First-principles data

## vacuum-separated ZrO2 (010) slab containing 6 cation planes and constructed from the non-centrosymmetric orthorhombic structure (space group Pca2_1), La-doped in the second cation plane, 2 Zr replaced and 1 O removed per 2×1 cell of 54 Å², no adsorbates, polar axis c
one-shot HSE06 on r²SCAN+rVV10 orbitals and geometries results
remark: the same calculation in r2SCAN+rVV10 missed its lab check; the doped film is only metastable with the dopants in the middle
energy of segregation from the slab's innermost layers (negative when energetically favourable): -0.092 eV per La